We ran SevenNet-0 (machine-learned potential) on AuAgK₄SbP [#8] and found that its formation energy per atom is -0.5 eV/atom.
We ran LAK on Sr2BiTaO6 [I4/m] (remark: doubtful: it includes the strain energy of another functional's geometry) and found that its formation energy per atom is -2.8 eV/atom.
We ran PBEsol on cubic CsPbCl3 [Pm-3m] and found that its formation energy per atom is -1.6 eV/atom.
When AgOsYLu [#216] is calculated with PBE, the formation energy per atom is -0.3 eV/atom.
When CoAgLaGe₂ [#119] is calculated with PET-OMat-S (machine-learned potential), the formation energy per atom is -0.4 eV/atom.
When Ti₂CaBaO₆ [#187] is calculated with PBE, the formation energy per atom is -2.9 eV/atom.
When Ga₆AgAu [#166] is calculated with PET-OMat-S (machine-learned potential), the formation energy per atom is 0.0 eV/atom.
We ran LDA on HfSi₃C₂Ge₂ [#156] (remark: doubtful: it includes the strain energy of another functional's geometry) and found that its formation energy per atom is 0.1 eV/atom.
We ran rSCAN on In2Al2PSbAs2 [C2] (remark: doubtful: it includes the strain energy of another functional's geometry) and found that its formation energy per atom is -0.4 eV/atom.
When MoCrO₆ [#99] is calculated with PBE (remark: doubtful: it relaxed to a cell whose proportions differ from the given one's by over 8%), the formation energy per atom is -1.6 eV/atom.
When In₂ScYN₄ [#25] is calculated with PBE, the formation energy per atom is -0.7 eV/atom.
We ran PBEsol on K2PbO3 [Cmcm] and found that its formation energy per atom is -1.3 eV/atom.
When Al₂Ga₃P₂Sb₃ [#160] is calculated with PET-OMAD-S (machine-learned potential), the formation energy per atom is -0.2 eV/atom.
We ran r²SCAN on SnPbCu₂Se₅ [#156] (remark: doubtful: it includes the strain energy of another functional's geometry) and found that its formation energy per atom is -0.2 eV/atom.
We ran r²SCAN on GaScY₂N₄ [#166] and found that its formation energy per atom is -1.5 eV/atom.
When luzonite-type Ga₃InAs₄ is calculated with PET-OMAD-S (machine-learned potential), the formation energy per atom is -0.3 eV/atom.
We ran PBE+U on Pb3Fe2CrO8 [P21] and found that its formation energy per atom is -1.6 eV/atom.
When GeSiO₄ [#46] is calculated with MACE-MPA-0+D3(BJ) (machine-learned potential), the formation energy per atom is -2.3 eV/atom.
When Sn₃HfS₆Se₂ [#8] is calculated with MACE-MPA-0 (machine-learned potential), the formation energy per atom is -0.6 eV/atom.
When CuScK₂I₆ [#225] is calculated with PBE (remark: doubtful: it includes the strain energy of another functional's geometry), the formation energy per atom is -1.2 eV/atom.
We ran PBE+D3(BJ) on ZnSnO2 [P4mm] and found that its formation energy per atom is -1.2 eV/atom.
When W₄S₃Se₅ [#8] (Cm order with 50% unlike pairs) is calculated with r²SCAN+rVV10 (remark: doubtful: it includes the strain energy of another functional's geometry), the formation energy per atom is -0.7 eV/atom.
We ran PBEsol on HfTaCN [#160] and found that its formation energy per atom is -1.3 eV/atom.
We ran PET-OMat-S (machine-learned potential) on PbSe [I4/mmm] (remark: doubtful: it includes the strain energy of another functional's geometry) and found that its formation energy per atom is -0.6 eV/atom. Measurements on PbSe (Fm-3m) find a formation enthalpy of -102.9 kJ/mol (298 K).
When In₂HgTe₄ [#39] is calculated with r²SCAN, the formation energy per atom is -0.4 eV/atom.
We ran MACE-MPA-0 (machine-learned potential) on TiCoZn2 [Fm-3m] and found that its formation energy per atom is -0.1 eV/atom.
We ran PET-OMat-S (machine-learned potential) on Zn₂Sb [#129] and found that its formation energy per atom is 0.1 eV/atom.
We ran PBE on Al2PSb [R3m] and found that its formation energy per atom is -0.3 eV/atom.
When Zr₂SrCaO₆ [#123] is calculated with PBEsol, the formation energy per atom is -3.3 eV/atom.
When SnGeSiN₄ [#6] is calculated with SevenNet-l3i5 (machine-learned potential), the formation energy per atom is -0.2 eV/atom.
We ran PBEsol on rock-salt InN and found that its formation energy per atom is 0.1 eV/atom. Experiment gives InN (P63mc) a formation enthalpy of -0.104 eV/atom (298 K).
When CoFe₆ [#12] is calculated with PET-OMat-S (machine-learned potential), the formation energy per atom is 0.0 eV/atom.